Simulation summary

rhombohedral barium hexafluoroiridate(IV) (R-3m), La_Ba defect, 1 in every 8 substituted / r2SCAN (remark: doubtful: the run may have ended in a false, metastable or unconverged electronic or spin state) / DOS within ~0.4 eV of EF: 0.324 states/eV per atom / electron spin polarization in an energy window around EF: -80.92 %
triclinic Ga5Rh3 (P-1), Cd_Ga defect (site 3 of 5), 1 in every 20 substituted / PBEsol / DOS within ~0.4 eV of EF: 0.280 states/eV per atom
monoclinic TiSbP3 (Pm) / HSE06 / DOS within ~0.4 eV of EF: 0.363 states/eV per atom / shear modulus (VRH average): 34.88 GPa / modulus of elasticity (Hill average): 93.03 GPa / highest Γ-point phonon frequency of the simulation cell: 367.6 cm^-1 / ν_VRH: 0.333 / polycrystalline longitudinal elastic wave velocity vl: 5.450 km/s
monoclinic Ni3PtSi4 (P21/m), Sn_Si defect (next to 6 Ni and 2 Si), 1 in every 16 substituted / HSE06 / DOS within ~0.4 eV of EF: 0.207 states/eV per atom
tetragonal InIr4La2As3 (P-4m2) / PBEsol / DOS within ~0.4 eV of EF: 0.495 states/eV per atom
La2PtAuZn4 (Amm2), neutral Pt-on-La antisite (next to 3 Au and 10 Zn), 32-atom cell / HSE06 / DOS within ~0.4 eV of EF: 0.436 states/eV per atom
tetragonal Pt2Ir2La2P3 (I-4m2), As_P defect (5-fold site), 1 in every 12 substituted / optPBE-vdW / DOS within ~0.4 eV of EF: 0.388 states/eV per atom
HfZrMoRh (P4mm), neutral Hf vacancy, 32-atom cell / r2SCAN / DOS within ~0.4 eV of EF: 0.767 states/eV per atom